ZrTi3Re8 [P3m1] was studied in PBEsol, where its volume equals 16.2 Å³/atom.
Within r²SCAN+rVV10, trigonal gallium indium nitride Ga5InN6 [P3m1] ((0001) plane strained biaxially by +1%, remaining dimensions unchanged) is found to have a hole mass (harmonic mean over directions) of 0.584 m_e, an energy relative to the unstrained cell of 3.326 meV/atom and a mean in-plane stress, positive in tension of 4.329 GPa.
Within HSE03, monoclinic scandium gallium nitride Sc5GaN6 [P2/m] (in the unit cell of Sc5InN6) is found to have a computed smallest direct gap of 1.176 eV.
trigonal ordered Ge0.75Si0.25 [P3m1] ((0001) in-plane biaxial strain of -1.2%) was studied in PBE0 (remark: doubtful: the step to a band edge, which was taken from another method's bands, may not hold here), where its computed band gap equals 1.49 eV.